Calculated properties

splitting of surface-bound BC into surface-bound B and C atoms on (111)-oriented, Si-terminated CoSi₂ by harmonic transition-state theory on r2SCAN+rVV10//rev-vdW-DF2 (remark: the same calculation in rev-vdW-DF2 missed its lab check on barriers; the surface itself rearranges) → log10(k_rev/s⁻¹) at 300 °C, per site at unit coverages 6.0
H-transfer step from adsorbed RhH(PF₃) to the Rh(111) surface, RhH(PF₃)* → Rh(PF₃)* + H* by harmonic transition-state theory on rev-vdW-DF2 (remark: this method missed its lab check on barriers) → log10(k_rev/s⁻¹) at 300 °C, per site at unit coverages 13.1